Computed values

Q: What does DFT (r2SCAN) give for Au3La2Sb (space group Fmmm)?
A: The unscreened Drude ħω_p is 2.47 eV, the lowest plasmon energy is 11.58 eV, the fraction of incident sunlight absorbed by an opaque specimen is 51 %, the light transmittance τ_v of a 10 nm layer is 30 %, the hyperbolic window width is 0.00 eV and the interband ε_2 averaged over 800–2500 nm is 25.

Task: estimate the r²SCAN+U result for Rh3NiTl2F12 (space group R-3m).
Answer: magnetic moment per atom 0.06 μB per atom

Task: estimate the r²SCAN+rVV10 result for NH4Te2 (space group I-42m).
Answer: calculated band-gap energy 0.00 eV

Task: estimate the hybrid DFT (HSE06) result for HfAg2K2S4 (space group C222).
Answer: calculated direct band gap 3.30 eV, calculated E_gap with SO coupling 2.81 eV and calculated SOC-corrected minimum direct gap 3.28 eV

Task: estimate the r²SCAN+rVV10 result for BaAg2SnTeSe3 (space group P1).
Answer: rigidity modulus 13.5 GPa, Young's modulus E 35.5 GPa, Poisson's ratio 0.32, mass density 5.96 g/cm³, incompressibility K 29.7 GPa and universal anisotropy 0.85

Task: estimate the DFT (r2SCAN) result for Ni5Ce2B4 (space group C2/m).
Answer: heat of formation -0.49 eV per atom

Q: What does DFT (r2SCAN) give for Zn4CeSr (space group Imm2)?
A: The DOS at the Fermi level is 0.79 per eV per atom.

Q: What does r²SCAN shifted to the HSE06 gap give for Rb2PaUO6 (space group P4/mmm)?
A: The E_onset (direct absorption, α = 1/μm) is 5.68 eV, the calculated excess of the optical onset over the energy gap is 1.87 eV, the E_onset (direct absorption, α = 10/μm) is 5.86 eV, the linear absorption coefficient (direct transitions, 589 nm) is 0.00 per μm and the theoretical maximum power conversion efficiency of a 0.5 μm thick solar cell from direct absorption is 0.0 %.

Q: What does r²SCAN+rVV10 give for C16H12Br2N2 (space group Cc)?
A: The calculated direct band gap is 1.78 eV.

Q: What does DFT (r2SCAN) give for Pd2Mg2Ca (space group I4/mmm)?
A: The unscreened Drude ħω_p is 5.69 eV, the minimum unscreened plasma energy over polarizations is 5.28 eV, the lowest plasmon energy is 7.94 eV, the Q_LSP (−ε′/ε″) at 633 nm is 1.3, the fraction of incident sunlight absorbed by an opaque specimen is 29 % and the light transmittance τ_v of a 10 nm layer is 40 %.

Q: What does DFT (r2SCAN) give for Zn3Mg9Ba (space group C2/m)?
A: The absorptive part of the interband relative permittivity at 0.5 eV is 128, the absorptive part of the interband relative permittivity at 0.75 eV is 88, the absorptive part of the interband relative permittivity at 1 eV is 57, the absorptive part of the interband relative permittivity at 1.25 eV is 48, the absorptive part of the interband relative permittivity at 1.5 eV is 40 and the absorptive part of the interband relative permittivity at 2 eV is 18.

Q: What does r²SCAN+rVV10 give for diboron trioxide (space group R-3c)?
A: The n-type DOS effective mass is 0.74 m_0, the N_c at 300 K is 1.6e+19 cm⁻³, the E_CB2 − E_CB1 is 1.65 eV, the hole effective mass m_h* is 1.9 m_0, the density-of-states mass m_d* for holes is 11 m_0 and the effective density of states for holes at T = 300 K is 8.7e+20 cm⁻³.